{"compound": "GaB2N2P", "space_group": "I-4m2", "system": "at 6 GPa", "method": "r²SCAN", "calculated smallest direct gap [eV]": 1.183}